Formula & Symmetry & Theory & States at Fermi level with spin-orbit coupling [per eV per atom] & Cohesive energy with spin-orbit coupling [eV/atom] \\
\hline
ScHf$_{2}$Ru$_{4}$Al & R$\bar{3}$m & DFT-r2SCAN & 0.47 & 6.28 \\